Computed values

* Bi2MgTe4 (space group R-3m, rhombohedral), temperature: 900, bands: hse06, doping: 20: Boltzmann transport with scattering in proportion to the density of states (r2SCAN's bands fitted to HSE06's, with spin-orbit coupling) Seebeck coefficient with 10²⁰ electrons per cm³ at 900 K, with scattering in proportion to the density of states -34 μV/K, Seebeck coefficient with 10²⁰ holes per cm³ at 900 K, with scattering in proportion to the density of states 69 μV/K